Computed values

Q: What does HSE06 give for 4H-SiC in P63mc, no. 186 (uniaxial strain ε = -1% along [0001])?
A: The calculated bandgap is 3.18 eV.
In experiments on unstrained SiC (4H, P63mc), the band gap is 3.2 eV (300 K).